crystal & functional & remark & adatom migration barrier for hopping in the most favorable direction [eV] \\
\hline
individual Ta atom on the (111) surface of Cu & r2SCAN+rVV10 & this method missed its lab check on barriers & 0.027 \\
lone Cu adatom on the Si-alloyed Ru(0001) surface, with Si in 25% of top-layer sites & r2SCAN+rVV10 & not checked against measurements; the slab's magnetism may be an artefact; the added element's arrangement is assumed & 0.173 \\